Calculated properties

Crystal & Symmetry & System & Theory & Remark & Result \\
\hline
rutile GeO2 & P42/mnm & vacancy of Ge, net spin 2 μB at charge -2 and 1 μB at charge -3 & DD-r2SCAN & such values missed their lab check & free-to-bound emission linewidth at 0 K (electron capture in charge state -2) 0.68 eV \\
wurtzite AlN & - & Ga-vacancy pair ($\mathrm{Ga_{Al}}$–$\mathrm{V_{Al}}$), total magnetic moment 2 μB for q = +1 and 3 μB for q = 0 & HISS & may be a broken-symmetry spin state; such values missed their lab check & FWHM at 0 K of the luminescence from hole capture by a centre of charge 0 0.58 eV \\
zincblende GaP & - & substitutional Rh impurity at the Ga site ($\mathrm{Rh_{Ga}}$), total magnetic moment 1 μB for q = +1 and 0 μB for q = 0 & DD-r2SCAN & the spin is unsure; a lower electronic state was found; such values missed their lab check & FWHM at 0 K of the luminescence from hole capture by a centre of charge 0 0.15 eV \\
β-Si3N4 & P63/m & Ge on Si's site next to interstitial H, net spin 1 μB at charge -2 and 0 μB at charge -3, in a metastable form at charge -2 & r2SCAN meta-GGA & it has rearranged away from the named sites; one charge is never the lowest (negative U); the pair isn't bound at some charges; such values missed their lab check & FWHM at 0 K of the luminescence from hole capture by a centre of charge -3 0.53 eV \\
wurtzite ZnO & P63mc & interstitial O, net spin 1 μB at charge +1 and 0 μB at charge 0 & DD-r2SCAN & such values missed their lab check & free-to-bound emission linewidth at 0 K (electron capture in charge state +1) 0.55 eV \\
BN & F-43m & Cu on B's site, net spin 3 μB at charge +1 and 2 μB at charge 0 & HISS & such values missed their lab check & free-to-bound emission linewidth at 0 K (electron capture in charge state +1) 0.49 eV \\
corundum (Al$_2$O$_3$) & - & substitutional Hg impurity at the Al site ($\mathrm{Hg_{Al}}$), total magnetic moment 1 μB for q = -2 and 0 μB for q = -3 & r2SCAN meta-GGA & such values missed their lab check & FWHM at 0 K of the luminescence from hole capture by a centre of charge -3 0.66 eV \\
zincblende GaAs & - & As-H pair ($\mathrm{As_{Ga}}$–$\mathrm{H_{i}}$), total magnetic moment 1 μB for q = 0 and 0 μB for q = -1 & HSE06 hybrid DFT & one charge is never the lowest (negative U); such values missed their lab check & free-to-bound emission linewidth at 0 K (electron capture in charge state 0) 0.12 eV; FWHM at 0 K of the luminescence from hole capture by a centre of charge -1 0.11 eV \\
cubic diamond (C) & - & substitutional O ($\mathrm{O_{C}}$), total magnetic moment 1 μB for q = +1 and 0 μB for q = 0 & r2SCAN meta-GGA & the spin is unsure; may be a broken-symmetry spin state; such values missed their lab check & FWHM at 0 K of the luminescence from hole capture by a centre of charge 0 0.18 eV \\
MgO & Fm-3m & Fe on Mg's site, net spin 5 μB at charge +1 and 4 μB at charge 0 & r2SCAN meta-GGA & such values missed their lab check & FWHM at 0 K of the luminescence from hole capture by a centre of charge 0 0.69 eV \\
wurtzite GaN & P6$_3$mc & B-Li pair ($\mathrm{B_{Ga}}$–$\mathrm{Li_{Ga}}$), net magnetization 1 μB (q = +1), 0 μB (q = 0), metastable geometry for q = 0 & HISS & the same atoms are lower as another defect; such values missed their lab check & free-to-bound emission linewidth at 0 K (electron capture in charge state +1) 0.39 eV; FWHM at 0 K of the luminescence from hole capture by a centre of charge 0 0.46 eV \\
monoclinic ZrO$_2$ & P2$_1$/c & substitutional Au impurity at the Zr site ($\mathrm{Au_{Zr}}$), total magnetic moment 1 μB for q = -4 and 0 μB for q = -5 & HISS & it has rearranged away from the named sites; one charge is never the lowest (negative U); an unsure charge correction; the host also self-traps holes; such values missed their lab check & FWHM at 0 K of the luminescence from hole capture by a centre of charge -5 0.46 eV \\